Computed values

compound  case  method  remark  infrared intensity lost (per cell, as that of one line of the same height) [km/mol]
β-Si3N4(0001) with 6.0 NH2 and 6.0 NH per nm²  loss peak (mostly the N-H stretch of weakly hydrogen-bonded NH bonded to two Si) in the infrared difference spectrum (after less before, reacting groups only, field normal to the surface, 20 cm-1 line width) of the step N-H* + B2H6 → N-B2H5* + H2, 1.5 nm² cell  r2SCAN+rVV10  not checked against measurements; the product may have lower forms  22
hydroxylated α-cristobalite SiO2(101) (single silanols, 4.9 OH/nm²)  loss peak (mostly the O-H stretch of weakly hydrogen-bonded OH bonded to Si; the lower in wavenumber of 2 such) in the infrared difference spectrum (after less before, reacting groups only, field normal to the surface, 20 cm-1 line width) of the step O-H* + SiMe3(OEt) → O-SiMe2(OEt)* + CH4, 1.6 nm² cell  r2SCAN+rVV10  not checked against measurements; the product may have lower forms  36